Simulation summary

[LDA] tetragonal PbSr₃Te₄(110) surface in P4/mmm, 13.1 Å thick (remark: doubtful: it includes the strain energy of another functional's geometry): surface energy = 0.40 J/m2
[r2SCAN+rVV10] rhombohedral O₃V₂, Cd replacing vanadium (Cd_V), 1-in-16 replacement: electronic DOS in a window of about ±0.4 eV centered on the Fermi energy = 0.418 states/eV per atom, spin polarization ratio near the Fermi energy = 99.43 %, M_tot per cell = 29 Bohr magnetons, highest spin moment of any atom = 1.713 Bohr magnetons
[r2SCAN] tetragonal Cl₃KMg in P4/mbm, neutral K monovacancy (V_K), 40-atom simulation cell, with respect to the elemental phases: formation energy E_f = 5.84 eV
[r2SCAN+rVV10] rhombohedral F₈MgNi₃ in R3̄m, nanosheet, N = 2 layers: conduction band minimum below the vacuum level = 4.77 eV
[r2SCAN] monoclinic Y₃Zn₁₁ in C2/m, neutral Y self-interstitial (Yᵢ), supercell size: 28 atoms: electronic DOS in a window of about ±0.4 eV centered on the Fermi energy = 0.389 states/eV per atom
[LDA] tetragonal AsNiO₄ in I4₁md: highest spin moment of any atom = 0.702 Bohr magnetons
[optPBE-vdW] SrCu3O4 in P4/mmm, neutral Sr interstitial, 32-atom cell, from the pure elements (remark: doubtful: it includes the strain energy of another functional's geometry): formation energy E_f = -3.20 eV
[HSE06] monoclinic FLaO₃Se(001) surface in P2₁/m, 6.7 Å thick: calculated direct gap E_g,dir = 6.090 eV
[r2SCAN] HgZnTe2 in P1, Cd substituting for Zn (site 1 of 3), 1 in 6: substitution energy E_sub = 0.01 eV
[r2SCAN+D3(BJ)] triclinic AgPS₄ in P1̄: calculated max. energy gap near E_F = 0.649 eV, calculated energy separation between the highest filled and lowest empty states = 0.649 eV
[PBEsol] hexagonal AgCuMg₃Y₃Zn in P6̄, neutral Mg antisite on the Y site (Mg_Y), 27-atom simulation cell, with respect to the elemental phases: formation energy E_f = 0.57 eV
[PBEsol] monoclinic AuCsSSe₂(001) surface in C2/c, 3.5 Å thick: surface energy = 0.13 J/m2
[optB88-vdW] trigonal F₆GaIn in P3̄1c, neutral O interstitial (Oᵢ), 48-atom simulation cell, with respect to the elemental phases (remark: doubtful: it includes the strain energy of another functional's geometry): formation energy E_f = 2.59 eV
[PBEsol] PbGaBO4 in Pnma, Ge substituting for Ga, 1 in 4: substitution energy E_sub = 1.86 eV
[r2SCAN] tetragonal MoTa₂Zn in P4/mmm, neutral Ta antisite on the Zn site (Ta_Zn), supercell size: 32 atoms: mean outward NN displacement Δr around the defect = 0.010 Å, maximum atomic displacement in the host lattice = 0.111 Å
[PET-OMat-S (machine-learned potential)] orthorhombic Mg₅MnPt₆ in Immm: heat of formation = -0.78 eV per atom
[rev-vdW-DF2] RuBr3 in P63/mcm, neutral Br interstitial, 24-atom cell: electronic DOS in a window of about ±0.4 eV centered on the Fermi energy = 0.601 states/eV per atom
[MS-PBEl] NbBSe in R-3m, sheet, 2 layers (remark: doubtful): work function Φ = 4.87 eV
[LDA] AgTl2CrCl6 in C2/m: highest spin moment of any atom = 3.124 Bohr magnetons
[r2SCAN] orthorhombic Al₈Co₂Fe(001) surface in Immm, 15.9 Å thick (remark: not the ground state): magnetic moment per atom = 0.08 μ_B/atom
[HSE06] cubic Ca₄LiNa₃Sn₄Tl₄ in P4̄3m: orientationally averaged effective hole mass (harmonic average) = 0.100 m0
[r2SCAN+rVV10] monoclinic CoCr₃Te₈ in C2/m: average spacing between neighboring layers = 6.006 Å
[PBEsol] rhombohedral Li₇O₆Ta in R3, Fe replacing Li (Fe_Li) (site 1 of 3), 1-in-28 replacement: substitution energy E_sub = 4.70 eV
[PBEsol] orthorhombic CoMn₂Si in Pmmm, Ge replacing Si (Ge_Si), 1-in-8 replacement: substitution energy E_sub = 0.94 eV